First-principles data

At the r2SCAN meta-GGA level, VFeF6 (R-3) (+2% biaxial strain in the (0001) plane, other dimensions held) shows a lowest optical phonon at the zone centre (negative if imaginary) of 98.35 cm⁻¹.

At the PET-OMat-S (machine-learned potential) level, ordered Cs0.5Rb0.5BiS2 (C2, No. 5) (shear strain of +2.4% between the [100] and [010] directions) shows a lowest optical phonon at the zone centre (negative if imaginary) of 34.25 cm⁻¹.

At the PET-OMat-S (machine-learned potential) level, STl2 (P-3m1, No. 164) (lattice fixed to that of Tl2Se) shows a lowest optical phonon at the zone centre (negative if imaginary) of 37.40 cm⁻¹.

At the PET-OMat-S (machine-learned potential) level, AuInSb2 (P4/mmm) shows a lowest optical phonon at the zone centre (negative if imaginary) of 15.13 cm⁻¹.

At the r2SCAN+D3(BJ) level, S2Sb (C2/m, No. 12) (biaxial ε_∥ = -1%, (001) plane) shows a lowest optical phonon at the zone centre (negative if imaginary) of 50.68 cm⁻¹.

According to HSE06 hybrid DFT, CaIr2O6 (P-31m, No. 162) (remark: doubtful: the result may have an error that comes from the set-up or the analysis) has a lowest optical phonon at the zone centre (negative if imaginary) of -2188 cm⁻¹.

At the PET-MAD-S 1.6 (machine-learned potential) level, Ga5P2Sb3 (I-4m2) shows a lowest optical phonon at the zone centre (negative if imaginary) of 52.21 cm⁻¹, a mean lattice thermal conductivity at 300 K of 18.86 W/(m K), a lattice thermal conductivity across the c axis at 300 K of 21.69 W/(m K) and a mean lattice thermal conductivity at 300 K with a single isotope of each element of 19.27 W/(m K).

According to DFT (PBEsol), ordered Ga0.5Al0.5P0.5As0.5 (R3m, No. 160) has a lowest optical phonon at the zone centre (negative if imaginary) of 72.14 cm⁻¹.

According to DFT (PBEsol), BaCrO6SrTa (F-43m, No. 216) (under an applied pressure of 6 GPa) (remark: not the ground state) has a lowest optical phonon at the zone centre (negative if imaginary) of 68.07 cm⁻¹.

According to PET-OMat-S (machine-learned potential), Hf3Zn (Pm-3m) has a lowest optical phonon at the zone centre (negative if imaginary) of 119.5 cm⁻¹.

At the r2SCAN meta-GGA level, ordered CdS0.2Se0.2Te0.6 (R3m, No. 160) (-0.8% strain applied along the [0001] axis) shows a lowest optical phonon at the zone centre (negative if imaginary) of 21.10 cm⁻¹.

At the HSE06 hybrid DFT level, D022 Al3Ta (biaxial ε_∥ = -0.5%, (100) plane) shows a lowest optical phonon at the zone centre (negative if imaginary) of 167.5 cm⁻¹.